Computed values

PtCu3 in Pm-3m, Fe substituting for Pt, 25% Fe by DFT (r2SCAN) → electronic density of states near the Fermi level (within about 0.4 eV) 0.473 states/eV per atom, spin polarisation of the electronic states near the Fermi level -41.63 %, total spin moment ms of the cell 3.31 μ_B, largest local spin magnetic moment μ_spin 3.163 μ_B
Sc4RuCu2Ga in R-3m, Sn_Ga center, 1/4 substitution by DFT (r2SCAN) → cell parameter a 4.616 angstrom, c-axis lattice parameter 22.74 angstrom, ⟨dNN⟩ (dopant site, 14-fold coordination) 3.084 angstrom, relative change in mean atomic volume 1.418 %
CuC4N2H4Cl2, two-dimensional (2D) nanosheet by HSEsol → conduction band minimum below the vacuum level 3.84 eV
Al2SSe2(010) surface in Imm2, 11.3 Å thick film by DFT (LDA) → conduction band minimum below the vacuum level 4.24 eV